Relaxed structures from a DFT study of interstitial B in C (Fd-3m)

They can include metastable forms and reference structures, such as a clean host or a free molecule. Learned potentials proposed many of the starting structures, and made any amorphous part.

A periodic cell (BC216, charge +1), relaxed in HSE06:
217
Lattice="0 0 10.6793 0 -10.6793 0 10.6793 0 0" pbc="T T T"
C 0.443 -10.236 0.444
C 4.006 -10.235 0.441
C 7.563 -10.233 0.443
C 2.226 -8.458 0.437
C 5.785 -8.455 0.437
C 9.345 -8.455 0.442
C 0.458 -6.675 0.437
C 4.017 -6.686 0.374
C 7.566 -6.675 0.441
C 5.789 -4.895 0.437
C 9.346 -4.895 0.448
C 4.005 -3.127 0.437
C 7.566 -3.113 0.444
C 2.225 -1.336 0.448
C 5.785 -1.335 0.442
C 9.339 -1.329 0.45
C 0.436 -3.105 0.476
C 2.115 -4.785 1.132
C 3.114 -9.344 1.33
C 6.673 -9.342 1.331
C 10.228 -9.347 1.334
C 1.327 -7.576 1.337
C 4.89 -7.559 1.319
C 8.454 -7.564 1.332
C 6.674 -5.783 1.33
C 10.233 -5.772 1.344
C 4.906 -3.997 1.338
C 8.452 -4.001 1.337
C 3.103 -2.223 1.344
C 6.678 -2.219 1.334
C 10.219 -2.209 1.347
C 1.332 -0.442 1.337
C 4.894 -0.444 1.332
C 8.449 -0.44 1.336
B 3.153 -5.822 1.433
C 1.21 -3.879 1.562
C 2.223 -10.231 2.224
C 5.782 -10.231 2.221
C 9.337 -10.231 2.225
C 0.433 -8.462 2.223
C 7.561 -8.452 2.221
C 3.998 -8.449 2.218
C 5.78 -6.667 2.218
C 9.342 -6.676 2.226
C 7.562 -4.893 2.224
C 5.792 -3.103 2.223
C 9.328 -3.107 2.238
C 0.438 -1.318 2.238
C 4.006 -1.332 2.226
C 7.561 -1.327 2.225
C 2.163 -6.721 2.288
C 0.364 -4.892 2.335
C 4.051 -4.832 2.288
C 2.222 -3.033 2.335
C 1.331 -9.345 3.115
C 4.893 -9.339 3.108
C 8.449 -9.342 3.113
C 3.106 -7.577 3.132
C 6.67 -7.562 3.108
C 10.228 -7.567 3.118
C 4.907 -5.775 3.132
C 8.448 -5.783 3.117
C 6.676 -4 3.115
C 4.897 -2.218 3.118
C 8.445 -2.216 3.12
C 3.113 -0.438 3.117
C 6.672 -0.439 3.113
C 10.226 -0.435 3.12
C 1.3 -5.798 3.169
C 3.128 -3.97 3.169
C 10.183 -3.993 3.171
C 1.323 -2.174 3.171
C 0.44 -10.229 4.008
C 4.005 -10.23 4
C 7.562 -10.231 4.003
C 2.22 -8.465 4.014
C 5.783 -8.453 3.998
C 9.338 -8.455 4.004
C 0.424 -6.682 4.034
C 4.004 -6.673 4.008
C 7.561 -6.675 4
C 2.221 -4.89 4.026
C 5.796 -4.889 4.014
C 9.316 -4.892 4.032
C 0.43 -3.099 4.035
C 4.013 -3.093 4.034
C 7.56 -3.109 4.008
C 2.223 -1.306 4.032
C 5.786 -1.328 4.004
C 9.338 -1.328 4.009
C 3.114 -9.35 4.894
C 6.673 -9.343 4.891
C 10.229 -9.344 4.894
C 1.328 -7.573 4.902
C 4.897 -7.566 4.889
C 8.449 -7.565 4.891
C 3.116 -5.785 4.898
C 6.68 -5.783 4.894
C 10.217 -5.787 4.91
C 1.329 -3.998 4.908
C 4.904 -3.998 4.902
C 8.441 -4.001 4.906
C 3.117 -2.207 4.91
C 6.675 -2.22 4.894
C 10.225 -2.215 4.909
C 1.332 -0.431 4.906
C 4.896 -0.44 4.891
C 8.451 -0.441 4.896
C 2.224 -10.234 5.785
C 5.786 -10.233 5.781
C 9.342 -10.234 5.786
C 0.44 -8.462 5.785
C 4.008 -8.46 5.775
C 7.564 -8.456 5.781
C 2.225 -6.681 5.78
C 5.791 -6.677 5.775
C 9.335 -6.678 5.787
C 0.438 -4.895 5.788
C 4.012 -4.894 5.78
C 7.565 -4.893 5.785
C 2.225 -3.107 5.788
C 5.793 -3.11 5.785
C 9.337 -3.111 5.79
C 0.441 -1.327 5.79
C 4.009 -1.325 5.787
C 7.564 -1.332 5.786
C 1.334 -9.357 6.667
C 4.898 -9.347 6.669
C 8.453 -9.346 6.673
C 3.119 -7.577 6.657
C 6.678 -7.567 6.669
C 10.228 -7.572 6.668
C 1.333 -5.791 6.663
C 4.908 -5.789 6.657
C 8.451 -5.787 6.671
C 3.121 -4.002 6.663
C 6.687 -4.004 6.667
C 10.229 -4.003 6.672
C 1.334 -2.219 6.672
C 4.902 -2.218 6.668
C 8.454 -2.222 6.679
C 3.117 -0.441 6.671
C 6.676 -0.443 6.673
C 10.232 -0.444 6.679
C 2.227 -8.48 7.538
C 0.441 -6.687 7.544
C 4.02 -6.689 7.533
C 2.231 -4.9 7.539
C 5.81 -4.896 7.538
C 4.017 -3.11 7.544
C 0.444 -10.24 7.566
C 4.008 -10.239 7.559
C 7.566 -10.236 7.563
C 5.79 -8.459 7.556
C 9.343 -8.459 7.563
C 7.569 -6.678 7.559
C 9.338 -4.896 7.555
C 0.442 -3.111 7.553
C 7.57 -3.114 7.566
C 2.227 -1.328 7.555
C 5.79 -1.334 7.563
C 9.345 -1.335 7.568
C 3.118 -9.357 8.442
C 1.334 -7.607 8.404
C 4.903 -7.572 8.44
C 3.136 -5.806 8.398
C 6.688 -5.787 8.442
C 10.222 -5.792 8.43
C 1.335 -4.004 8.421
C 4.937 -4.003 8.405
C 3.123 -2.212 8.43
C 10.232 -9.351 8.453
C 6.678 -9.347 8.45
C 8.456 -7.569 8.451
C 8.46 -4.006 8.456
C 6.682 -2.222 8.453
C 10.238 -2.228 8.457
C 1.337 -0.45 8.456
C 4.899 -0.446 8.451
C 8.456 -0.446 8.455
C 2.234 -6.751 9.247
C 4.082 -4.903 9.247
C 2.226 -10.24 9.342
C 5.789 -10.237 9.34
C 9.345 -10.238 9.344
C 0.446 -8.465 9.334
C 4.011 -8.471 9.325
C 7.568 -8.458 9.34
C 5.802 -6.68 9.325
C 9.344 -6.677 9.339
C 0.433 -4.901 9.292
C 7.571 -4.896 9.342
C 2.231 -3.102 9.292
C 5.795 -3.116 9.334
C 9.354 -3.118 9.349
C 0.449 -1.344 9.349
C 4.007 -1.334 9.339
C 7.569 -1.336 9.344
C 1.322 -5.878 10.072
C 3.208 -3.992 10.072
C 1.335 -9.349 10.23
C 4.898 -9.349 10.227
C 8.456 -9.346 10.232
C 3.118 -7.588 10.198
C 6.68 -7.567 10.227
C 10.236 -7.566 10.228
C 4.918 -5.787 10.198
C 8.458 -5.786 10.233
C 6.68 -4.004 10.23
C 10.247 -4.018 10.244
C 1.348 -2.238 10.244
C 4.897 -2.226 10.228
C 8.458 -2.226 10.237
C 3.117 -0.448 10.233
C 6.677 -0.446 10.232
C 10.236 -0.449 10.237
C 2.345 -5.015 10.596

A periodic cell (BC216, net moment 1 μB), relaxed in HSE06:
217
Lattice="0 0 10.6793 0 -10.6793 0 10.6793 0 0" pbc="T T T"
C 4.242 -6.973 0.125
C 0.443 -10.245 0.444
C 4.007 -10.245 0.437
C 7.585 -10.25 0.447
C 2.206 -8.476 0.442
C 0.454 -6.674 0.448
C 2.217 -4.877 0.441
C 0.445 -3.103 0.446
C 4.007 -3.11 0.441
C 7.582 -3.101 0.449
C 2.225 -1.338 0.442
C 5.789 -1.336 0.444
C 9.35 -1.335 0.447
C 5.861 -8.493 0.455
C 9.37 -8.459 0.46
C 7.68 -6.67 0.536
C 5.842 -4.855 0.489
C 9.372 -4.883 0.457
C 3.117 -9.352 1.324
C 6.711 -9.373 1.341
C 10.247 -9.35 1.34
C 1.339 -7.565 1.332
C 4.953 -7.616 1.296
C 10.252 -5.781 1.347
C 1.326 -3.987 1.334
C 4.91 -3.986 1.35
C 8.468 -3.998 1.343
C 3.118 -2.223 1.333
C 6.682 -2.22 1.339
C 10.236 -2.221 1.336
C 8.466 -0.451 1.337
C 1.338 -0.448 1.332
C 4.899 -0.449 1.332
C 8.518 -7.565 1.389
C 6.716 -5.776 1.363
C 3.025 -5.675 1.413
C 2.228 -10.238 2.219
C 5.795 -10.242 2.225
C 9.35 -10.237 2.228
C 0.453 -8.455 2.228
C 4.016 -8.456 2.198
C 7.586 -8.46 2.238
C 2.229 -6.665 2.216
C 5.795 -6.676 2.208
C 0.451 -4.888 2.229
C 4.006 -4.883 2.224
C 7.583 -4.888 2.246
C 2.227 -3.109 2.224
C 5.789 -3.102 2.237
C 9.35 -3.11 2.23
C 0.447 -1.334 2.224
C 4.008 -1.335 2.224
C 7.57 -1.334 2.229
C 9.379 -6.674 2.256
C 1.339 -9.346 3.109
C 4.9 -9.346 3.104
C 8.461 -9.349 3.124
C 3.126 -7.56 3.094
C 6.679 -7.567 3.112
C 10.248 -7.564 3.129
C 1.331 -5.782 3.121
C 4.895 -5.789 3.101
C 8.468 -5.782 3.13
C 3.118 -3.992 3.122
C 6.68 -4 3.123
C 10.237 -4.002 3.118
C 1.336 -2.223 3.112
C 4.898 -2.219 3.121
C 8.457 -2.224 3.119
C 3.116 -0.446 3.109
C 6.678 -0.448 3.12
C 10.237 -0.446 3.115
C 0.444 -10.236 4.001
C 4.006 -10.235 3.994
C 7.565 -10.236 4.01
C 2.227 -8.454 3.988
C 5.785 -8.455 4
C 9.345 -8.457 4.011
C 0.445 -6.675 4.006
C 4.007 -6.675 3.992
C 7.565 -6.675 4.008
C 2.226 -4.892 4.002
C 5.785 -4.897 4.001
C 9.348 -4.892 4.012
C 0.446 -3.113 4.003
C 4.006 -3.111 4.007
C 7.566 -3.112 4.011
C 2.225 -1.336 3.999
C 5.786 -1.334 4.009
C 9.344 -1.334 4.006
C 3.111 -9.348 4.878
C 6.67 -9.343 4.897
C 10.229 -9.348 4.892
C 1.326 -7.566 4.876
C 4.891 -7.567 4.887
C 8.45 -7.565 4.899
C 3.111 -5.788 4.884
C 6.672 -5.786 4.896
C 10.235 -5.784 4.893
C 1.334 -4.004 4.891
C 4.894 -4.009 4.893
C 8.454 -4.003 4.899
C 3.114 -2.226 4.889
C 6.674 -2.225 4.9
C 10.233 -2.225 4.893
C 1.331 -0.448 4.887
C 4.893 -0.444 4.889
C 8.452 -0.446 4.897
C 2.218 -10.241 5.769
C 5.777 -10.233 5.783
C 9.338 -10.236 5.784
C 0.437 -8.46 5.771
C 3.989 -8.458 5.767
C 7.554 -8.453 5.794
C 2.197 -6.679 5.754
C 5.777 -6.676 5.786
C 9.348 -6.675 5.778
C 0.439 -4.893 5.778
C 4.001 -4.899 5.782
C 7.565 -4.898 5.786
C 2.222 -3.116 5.778
C 5.784 -3.122 5.786
C 9.342 -3.113 5.785
C 0.44 -1.337 5.78
C 4.002 -1.34 5.77
C 7.561 -1.332 5.789
C 3.058 -7.572 6.623
C 1.314 -9.357 6.655
C 4.877 -9.35 6.666
C 8.448 -9.341 6.677
C 6.659 -7.555 6.69
C 10.233 -7.568 6.665
C 1.32 -5.783 6.658
C 4.878 -5.802 6.677
C 8.47 -5.786 6.665
C 3.109 -4.005 6.666
C 6.673 -4.016 6.682
C 10.234 -4.002 6.67
C 1.33 -2.229 6.668
C 4.892 -2.224 6.663
C 8.45 -2.224 6.675
C 3.107 -0.463 6.652
C 6.669 -0.439 6.677
C 10.225 -0.449 6.67
C 3.985 -10.268 7.538
C 2.188 -8.479 7.535
C 3.901 -6.685 7.498
C 2.198 -4.889 7.548
C 4.005 -3.108 7.547
C 0.433 -10.246 7.555
C 7.554 -10.22 7.571
C 9.351 -8.458 7.56
C 5.738 -8.44 7.58
C 0.439 -6.677 7.553
C 7.602 -6.674 7.553
C 5.78 -4.916 7.584
C 9.354 -4.891 7.562
C 0.438 -3.112 7.56
C 7.566 -3.117 7.568
C 2.217 -1.344 7.553
C 5.783 -1.338 7.558
C 9.336 -1.333 7.563
C 3.04 -9.44 8.405
C 10.234 -9.352 8.449
C 4.625 -7.655 8.36
C 1.319 -7.575 8.439
C 3.07 -5.77 8.425
C 6.779 -5.764 8.448
C 1.325 -3.997 8.448
C 4.885 -3.99 8.44
C 3.11 -2.225 8.445
C 1.311 -0.47 8.446
C 4.891 -0.456 8.442
C 6.658 -9.32 8.476
C 8.482 -7.566 8.454
C 10.243 -5.783 8.452
C 8.482 -3.987 8.457
C 6.676 -2.225 8.453
C 10.23 -2.222 8.453
C 8.449 -0.44 8.456
C 2.186 -10.28 9.329
C 5.783 -10.245 9.338
C 9.352 -10.241 9.345
C 3.86 -8.604 9.268
C 0.441 -8.464 9.339
C 2.207 -6.686 9.331
C 9.367 -6.672 9.349
C 0.45 -4.892 9.343
C 3.946 -4.827 9.294
C 2.207 -3.097 9.34
C 5.789 -3.113 9.343
C 9.357 -3.104 9.345
C 0.433 -1.341 9.34
C 4.004 -1.341 9.337
C 7.567 -1.335 9.344
C 7.615 -8.455 9.363
C 7.625 -4.858 9.353
C 4.992 -6.98 9.542
C 6.223 -6.573 9.515
C 1.319 -9.366 10.229
C 4.891 -9.374 10.206
C 8.482 -9.357 10.243
C 3.054 -7.66 10.18
C 10.247 -7.568 10.238
C 1.337 -5.787 10.234
C 3.089 -3.974 10.22
C 6.703 -3.984 10.242
C 10.247 -3.996 10.238
C 1.326 -2.217 10.23
C 4.898 -2.225 10.231
C 8.464 -2.218 10.236
C 3.109 -0.458 10.226
C 10.234 -0.451 10.234
C 6.68 -0.45 10.233
C 8.505 -5.772 10.258
B 4.834 -5.609 10.265
C 6.87 -7.557 10.36

A periodic cell (BC216, charge -1), relaxed in HSE06:
217
Lattice="0 0 10.6793 0 -10.6793 0 10.6793 0 0" pbc="T T T"
C 0.445 -10.234 0.445
C 4.004 -10.235 0.443
C 7.565 -10.234 0.445
C 5.785 -8.454 0.446
C 9.349 -8.45 0.441
C 2.227 -8.449 0.442
C 0.478 -6.65 0.426
C 3.999 -6.668 0.422
C 7.565 -6.674 0.443
C 5.779 -4.897 0.442
C 9.351 -4.894 0.446
C 3.981 -3.147 0.426
C 7.565 -3.115 0.445
C 2.224 -1.341 0.446
C 5.781 -1.339 0.441
C 9.344 -1.334 0.45
C 0.454 -3.123 0.474
C 2.164 -4.833 1.109
C 3.115 -9.342 1.333
C 6.675 -9.345 1.332
C 10.233 -9.344 1.334
C 1.345 -7.56 1.346
C 4.89 -7.559 1.325
C 8.458 -7.561 1.332
C 6.672 -5.785 1.333
C 10.248 -5.764 1.34
C 4.891 -4.015 1.346
C 8.455 -4.003 1.336
C 3.094 -2.238 1.34
C 6.674 -2.223 1.334
C 10.23 -2.22 1.342
C 1.334 -0.445 1.336
C 4.892 -0.448 1.332
C 8.453 -0.443 1.335
B 3.164 -5.833 1.527
C 1.241 -3.911 1.561
C 2.224 -10.233 2.223
C 5.784 -10.235 2.222
C 9.341 -10.231 2.224
C 0.441 -8.454 2.22
C 4.001 -8.454 2.228
C 7.566 -8.453 2.222
C 5.785 -6.67 2.228
C 9.351 -6.67 2.222
C 7.564 -4.894 2.223
C 5.785 -3.111 2.22
C 9.334 -3.112 2.237
C 0.442 -1.324 2.237
C 4.001 -1.341 2.222
C 7.562 -1.331 2.224
C 2.202 -6.743 2.324
C 0.381 -4.875 2.325
C 4.074 -4.871 2.324
C 2.206 -3.05 2.325
C 1.334 -9.346 3.116
C 4.895 -9.345 3.111
C 8.452 -9.343 3.113
C 6.675 -7.564 3.111
C 10.233 -7.564 3.117
C 8.452 -5.783 3.116
C 6.677 -4.003 3.116
C 4.894 -2.224 3.117
C 8.448 -2.219 3.117
C 3.113 -0.442 3.116
C 6.673 -0.443 3.113
C 10.229 -0.438 3.117
C 3.106 -7.601 3.159
C 1.314 -5.802 3.169
C 4.931 -5.775 3.159
C 3.132 -3.983 3.169
C 10.188 -4 3.171
C 1.33 -2.178 3.171
C 0.442 -10.231 4.005
C 4.006 -10.236 4.002
C 7.563 -10.233 4.003
C 2.228 -8.48 4.029
C 5.786 -8.455 4.001
C 9.342 -8.455 4.002
C 0.43 -6.68 4.032
C 4.013 -6.682 4.021
C 7.566 -6.676 4.002
C 2.225 -4.894 4.028
C 5.81 -4.897 4.029
C 9.318 -4.891 4.032
C 0.431 -3.101 4.033
C 4.01 -3.099 4.032
C 7.561 -3.111 4.005
C 2.222 -1.308 4.032
C 5.785 -1.332 4.002
C 9.34 -1.33 4.006
C 3.114 -9.358 4.903
C 6.675 -9.344 4.892
C 10.231 -9.345 4.892
C 1.33 -7.577 4.905
C 4.9 -7.57 4.898
C 8.452 -7.566 4.892
C 3.119 -5.789 4.902
C 6.689 -5.784 4.903
C 10.218 -5.788 4.908
C 1.33 -4 4.906
C 4.907 -4 4.905
C 8.441 -4.003 4.905
C 3.119 -2.208 4.908
C 6.675 -2.221 4.892
C 10.225 -2.215 4.906
C 1.334 -0.431 4.905
C 4.897 -0.442 4.891
C 8.452 -0.442 4.895
C 2.225 -10.236 5.787
C 5.786 -10.234 5.783
C 9.343 -10.234 5.785
C 0.441 -8.463 5.785
C 4.009 -8.464 5.781
C 7.564 -8.456 5.783
C 2.225 -6.683 5.781
C 5.795 -6.679 5.781
C 9.334 -6.678 5.786
C 0.437 -4.895 5.784
C 4.013 -4.895 5.781
C 7.566 -4.895 5.787
C 2.225 -3.106 5.784
C 5.794 -3.11 5.785
C 9.335 -3.11 5.786
C 0.44 -1.325 5.786
C 4.009 -1.325 5.786
C 7.564 -1.333 5.785
C 1.335 -9.357 6.667
C 4.898 -9.347 6.674
C 8.453 -9.345 6.674
C 3.119 -7.578 6.66
C 6.678 -7.567 6.674
C 10.227 -7.572 6.666
C 1.331 -5.79 6.66
C 4.909 -5.789 6.66
C 8.446 -5.786 6.669
C 3.121 -4.001 6.66
C 6.688 -4.004 6.667
C 10.224 -4.002 6.665
C 1.332 -2.214 6.665
C 4.903 -2.217 6.666
C 8.453 -2.222 6.678
C 3.116 -0.436 6.669
C 6.676 -0.444 6.674
C 10.232 -0.443 6.678
C 2.224 -8.479 7.538
C 0.436 -6.687 7.539
C 4.016 -6.686 7.535
C 2.227 -4.897 7.533
C 5.81 -4.894 7.538
C 9.327 -4.897 7.545
C 0.438 -3.108 7.542
C 4.017 -3.106 7.539
C 2.228 -1.317 7.544
C 0.444 -10.238 7.566
C 4.008 -10.236 7.562
C 7.565 -10.235 7.565
C 5.788 -8.457 7.562
C 9.343 -8.458 7.564
C 7.566 -6.677 7.562
C 7.568 -3.113 7.566
C 5.788 -1.333 7.564
C 9.344 -1.334 7.567
C 3.117 -9.352 8.447
C 1.336 -7.605 8.402
C 4.898 -7.567 8.446
C 3.132 -5.801 8.395
C 6.682 -5.786 8.447
C 10.203 -5.787 8.409
C 1.325 -3.995 8.402
C 4.935 -4.005 8.402
C 3.118 -2.193 8.409
C 6.676 -9.346 8.454
C 10.233 -9.348 8.454
C 8.454 -7.568 8.453
C 8.456 -4.006 8.454
C 6.679 -2.223 8.454
C 10.237 -2.227 8.454
C 1.336 -0.446 8.454
C 4.898 -0.444 8.453
C 8.455 -0.445 8.456
C 2.221 -6.735 9.245
C 4.065 -4.891 9.245
C 2.226 -10.236 9.344
C 5.786 -10.234 9.344
C 9.345 -10.237 9.345
C 0.448 -8.46 9.334
C 4.003 -8.458 9.336
C 7.565 -8.455 9.344
C 5.789 -6.672 9.336
C 9.343 -6.674 9.336
C 0.404 -4.908 9.259
C 7.567 -4.895 9.344
C 2.238 -3.074 9.259
C 5.791 -3.118 9.334
C 9.353 -3.119 9.348
C 0.449 -1.343 9.348
C 4.004 -1.333 9.336
C 7.567 -1.336 9.345
C 1.301 -5.846 10.021
C 3.176 -3.97 10.021
C 1.337 -9.344 10.233
C 4.895 -9.344 10.232
C 8.457 -9.344 10.233
C 3.111 -7.565 10.214
C 6.675 -7.564 10.232
C 10.244 -7.557 10.23
C 4.895 -5.781 10.214
C 8.458 -5.785 10.233
C 6.674 -4.006 10.233
C 10.249 -4.02 10.235
C 1.351 -2.239 10.235
C 4.888 -2.234 10.23
C 8.458 -2.227 10.236
C 3.115 -0.448 10.233
C 6.674 -0.447 10.233
C 10.237 -0.448 10.236
C 2.249 -4.918 10.501

A periodic cell (BC216, charge -1), relaxed in HSE06:
217
Lattice="0 0 10.6793 0 -10.6793 0 10.6793 0 0" pbc="T T T"
C 5.842 -4.877 0.348
C 4.08 -2.955 0.289
C 0.446 -10.232 0.448
C 4.012 -10.227 0.442
C 7.581 -10.23 0.441
C 2.228 -8.455 0.45
C 5.807 -8.466 0.446
C 9.345 -8.454 0.444
C 0.458 -6.673 0.436
C 4.062 -6.744 0.409
C 7.566 -6.668 0.441
C 9.359 -4.893 0.446
C 7.58 -3.111 0.429
C 2.232 -1.321 0.445
C 5.809 -1.3 0.42
C 9.356 -1.334 0.445
C 0.472 -3.114 0.457
C 2.523 -4.614 0.663
C 4.965 -3.893 1.054
C 3.118 -9.344 1.338
C 6.69 -9.348 1.332
C 10.227 -9.349 1.338
C 1.316 -7.582 1.35
C 4.918 -7.587 1.327
C 8.457 -7.559 1.333
C 6.668 -5.766 1.321
C 10.252 -5.779 1.333
C 8.461 -4.002 1.33
C 3.142 -2.193 1.325
C 6.678 -2.219 1.315
C 10.246 -2.224 1.338
C 1.337 -0.44 1.338
C 4.906 -0.434 1.329
C 8.46 -0.447 1.331
B 3.14 -5.96 1.363
C 3.781 -4.554 1.419
C 1.375 -3.957 1.392
C 2.225 -10.233 2.229
C 5.791 -10.232 2.222
C 9.341 -10.237 2.225
C 0.43 -8.467 2.227
C 4.006 -8.459 2.23
C 7.566 -8.45 2.224
C 5.77 -6.662 2.225
C 9.349 -6.67 2.223
C 0.462 -4.892 2.235
C 7.561 -4.893 2.215
C 5.758 -3.127 2.173
C 9.349 -3.114 2.224
C 0.447 -1.329 2.234
C 4.009 -1.324 2.22
C 7.565 -1.337 2.215
C 2.163 -6.72 2.275
C 2.224 -3.084 2.297
C 3.821 -5.05 2.637
C 1.329 -9.349 3.12
C 4.897 -9.346 3.116
C 8.451 -9.345 3.114
C 3.102 -7.588 3.143
C 6.671 -7.557 3.113
C 10.226 -7.569 3.12
C 8.453 -5.782 3.111
C 6.652 -4.016 3.094
C 10.237 -4.003 3.119
C 1.333 -2.201 3.147
C 4.871 -2.248 3.098
C 8.451 -2.227 3.108
C 6.672 -0.452 3.108
C 3.116 -0.441 3.119
C 10.23 -0.444 3.117
C 1.306 -5.793 3.155
C 4.898 -5.82 3.212
C 3.017 -4.019 3.306
C 0.441 -10.236 4.009
C 4.005 -10.235 4.007
C 7.561 -10.238 4.001
C 2.221 -8.47 4.021
C 5.783 -8.455 4.008
C 9.339 -8.457 4.006
C 0.425 -6.679 4.024
C 7.564 -6.673 4.005
C 5.793 -4.903 4.033
C 9.341 -4.894 4.005
C 0.434 -3.11 4.024
C 7.552 -3.118 3.99
C 2.224 -1.322 4.023
C 5.777 -1.35 3.993
C 9.339 -1.335 4.003
C 4.002 -6.718 4.065
C 2.145 -4.898 4.113
C 3.986 -3.116 4.054
C 3.113 -9.353 4.905
C 6.675 -9.346 4.89
C 10.231 -9.345 4.896
C 1.328 -7.57 4.907
C 4.891 -7.588 4.924
C 8.451 -7.566 4.895
C 3.095 -5.8 4.942
C 6.683 -5.784 4.908
C 10.219 -5.787 4.908
C 4.896 -4.006 4.918
C 8.448 -4.005 4.888
C 3.11 -2.213 4.921
C 6.671 -2.229 4.886
C 10.226 -2.222 4.899
C 4.893 -0.45 4.889
C 1.333 -0.44 4.904
C 8.453 -0.445 4.891
C 1.286 -4.006 4.954
C 2.223 -10.235 5.79
C 5.786 -10.236 5.776
C 9.344 -10.235 5.784
C 0.441 -8.458 5.79
C 4.005 -8.467 5.799
C 7.564 -8.456 5.782
C 2.215 -6.685 5.811
C 5.787 -6.679 5.794
C 9.338 -6.677 5.789
C 0.416 -4.895 5.817
C 4.001 -4.899 5.805
C 7.57 -4.896 5.787
C 2.212 -3.111 5.808
C 5.789 -3.114 5.789
C 9.339 -3.113 5.783
C 0.442 -1.333 5.789
C 4.004 -1.328 5.792
C 7.565 -1.334 5.776
C 1.335 -9.348 6.676
C 4.896 -9.347 6.671
C 8.457 -9.343 6.673
C 3.112 -7.573 6.687
C 6.679 -7.566 6.675
C 10.233 -7.566 6.678
C 1.325 -5.787 6.692
C 4.898 -5.787 6.682
C 8.456 -5.784 6.675
C 3.112 -4.002 6.686
C 6.684 -4.002 6.672
C 10.221 -4.005 6.687
C 1.33 -2.219 6.684
C 4.9 -2.218 6.672
C 8.458 -2.222 6.668
C 3.116 -0.438 6.674
C 6.679 -0.441 6.664
C 10.235 -0.443 6.676
C 0.446 -10.233 7.566
C 4.009 -10.225 7.552
C 7.57 -10.232 7.559
C 2.224 -8.463 7.565
C 5.789 -8.456 7.559
C 9.347 -8.454 7.566
C 0.444 -6.679 7.573
C 4.006 -6.676 7.57
C 7.572 -6.676 7.56
C 2.223 -4.894 7.574
C 5.796 -4.892 7.559
C 9.345 -4.895 7.564
C 0.442 -3.114 7.571
C 4.009 -3.106 7.559
C 7.579 -3.11 7.555
C 2.225 -1.323 7.56
C 5.794 -1.323 7.551
C 9.349 -1.333 7.563
C 3.119 -9.349 8.447
C 6.682 -9.338 8.449
C 4.901 -7.57 8.447
C 6.69 -5.785 8.441
C 4.909 -3.996 8.439
C 8.473 -4.003 8.445
C 3.119 -2.201 8.436
C 6.695 -2.212 8.431
C 4.903 -0.417 8.427
C 8.463 -0.441 8.45
C 10.239 -9.343 8.456
C 1.342 -7.576 8.45
C 8.461 -7.563 8.454
C 3.116 -5.783 8.459
C 10.233 -5.782 8.453
C 1.336 -4.003 8.458
C 10.241 -2.223 8.458
C 1.338 -0.44 8.457
C 2.227 -10.228 9.344
C 5.796 -10.223 9.334
C 9.351 -10.232 9.343
C 0.449 -8.455 9.347
C 4.009 -8.467 9.332
C 7.573 -8.452 9.341
C 2.227 -6.683 9.344
C 5.799 -6.678 9.323
C 9.35 -6.674 9.346
C 4.015 -4.883 9.329
C 7.594 -4.889 9.318
C 2.227 -3.092 9.322
C 5.813 -3.088 9.305
C 9.362 -3.116 9.347
C 0.45 -1.33 9.347
C 4.019 -1.283 9.299
C 7.58 -1.328 9.336
C 0.462 -4.91 9.352
C 4.94 -2.122 10.148
C 1.338 -9.342 10.238
C 4.905 -9.343 10.23
C 8.462 -9.341 10.233
C 3.129 -7.585 10.218
C 6.684 -7.564 10.229
C 10.234 -7.568 10.239
C 1.313 -5.84 10.183
C 4.921 -5.798 10.2
C 8.466 -5.78 10.231
C 6.721 -3.996 10.179
C 10.259 -4.01 10.243
C 3.166 -3.904 10.17
C 1.345 -2.216 10.235
C 8.47 -2.221 10.229
C 3.123 -0.429 10.226
C 6.697 -0.426 10.225
C 10.24 -0.442 10.235
